First-principles data

| Compound | Symmetry | Functional | Result | experiment |
|---|---|---|---|---|
| Sr2NdCu2GaO7 | Ima2 | DFT-r2SCAN | volume 13.3 Å³/atom | - |
| IrO$_{6}$Sr$_{2}$Zr | P2$_{1}$/c | DFT-r2SCAN | magnitude of the Zr quadrupole coupling constant 2.25 MHz; highest nuclear quadrupole resonance frequency of zirconium 0.629 MHz | - |
| CrMnNbTa | P4mm | DFT-r2SCAN | magnitude of the Nb quadrupole coupling constant 2.47 MHz; highest nuclear quadrupole resonance frequency of niobium 0.411 MHz; principal EFG component V$_{zz}$ at the Cr site 1.17 ×10²¹ V/m²; (V$_{xx}$ − V$_{yy}$)/V$_{zz}$ at the Cr site 0.00; magnitude of the Cr quadrupole coupling constant 4.24 MHz; highest nuclear quadrupole resonance frequency of chromium 2.12 MHz | - |
| C$_{10}$H$_{12}$O$_{4}$ | P2$_{1}$/c | r2SCAN+rVV10 | splitting of the top two valence bands 0.00 eV | - |
| ZnIn2Ga2 | P4/mbm | DFT-r2SCAN | interband contribution to ε$_{2}$ at 3 eV 6.0; interband contribution to ε$_{2}$ at 5 eV 1.5 | - |
| Ir$_{3}$Ti$_{5}$ | P6$_{3}$/mcm | DFT-r2SCAN | spin-orbit-corrected cohesive energy E$_{coh}$ 6.07 eV per atom | - |
| CaSe | R3m | r2SCAN+rVV10 shifted to the HSE06 gap | n$_{⊥c}$ (λ = 589 nm) 2.34; refractive index for 589 nm light polarised parallel to the c-axis 2.44 | CaSe (B1, Fm-3m): refractive index = 2.274 (at 589 nm) |
| CaGeNb | P4/nmm | DFT-r2SCAN | reflectivity at 450 nm 54 %; reflectivity at 550 nm 46 %; reflectivity at 633 nm 46 %; reflectivity at 650 nm 46 % | - |
| Sc8Fe2Ag | Imm2 | DFT-r2SCAN | Fermi-level DOS projected onto Sc 3d orbitals (per eV per Sc atom) 0.69; Fermi-level DOS projected onto Fe 3d orbitals (per eV per Fe atom) 0.44; Fermi-level DOS projected onto Ag 4d orbitals (per eV per Ag atom) 0.033 | - |
| Ag$_{2}$Hg$_{7}$I$_{6}$P$_{8}$ | C2/m | r2SCAN+rVV10 | dE_g/dP 8.4 meV/GPa; calculated band gap volume deformation potential -0.45 eV; calculated derivative of the smallest direct gap with respect to ln V 0.61 eV; bulk modulus 53.0 GPa | - |
| Al | Pm$\bar{3}$n | DFT-r2SCAN | average QTAIM charge of Al 0.00 e | - |
| Zr2ON2 | P1 | r2SCAN shifted to the HSE06 gap | principal refractive index at 589 nm (axis inclined 48° to c) 2.67; 589 nm refractive index along an indicatrix axis inclined at 29° to a 2.68; index of refraction at 589 nm for light polarized almost perpendicular to the ac-plane 2.70 | - |
| ordered RuI$_{2.5}$Br$_{0.5}$ | Amm2 | r2SCAN+rVV10 | principal EFG component V$_{zz}$ at the Ru site 14.0 ×10²¹ V/m²; (V$_{xx}$ − V$_{yy}$)/V$_{zz}$ at the Ru site 0.12; magnitude of the Ru quadrupole coupling constant 156 MHz; highest nuclear quadrupole resonance frequency of ruthenium 46.6 MHz; principal EFG component V$_{zz}$ at the Br site -43.2 ×10²¹ V/m²; (V$_{xx}$ − V$_{yy}$)/V$_{zz}$ at the Br site 0.11 | - |
| As$_{3}$PSc$_{8}$Se$_{4}$ | R$\bar{3}$m | DFT-r2SCAN | mean Bader atomic volume of scandium 11.2 Å^3; mean Bader atomic volume of arsenic 29.5 Å^3; mean Bader atomic volume of phosphorus 28.1 Å^3; mean Bader atomic volume of selenium 29.7 Å^3 | - |
| As$_{3}$Ca$_{2}$InPd$_{4}$ | P$\bar{4}$m2 | DFT-r2SCAN | interband contribution to ε$_{2}$ at 0.5 eV 75; interband contribution to ε$_{2}$ at 0.75 eV 42; interband contribution to ε$_{2}$ at 1 eV 25; interband contribution to ε$_{2}$ at 1.25 eV 22; interband contribution to ε$_{2}$ at 1.5 eV 17; interband contribution to ε$_{2}$ at 2 eV 8.9 | - |
| Ge$_{3}$Ir$_{4}$Sr$_{2}$Zn | P$\bar{4}$m2 | DFT-r2SCAN | DOS(E$_{F}$) 0.34 per eV per atom | - |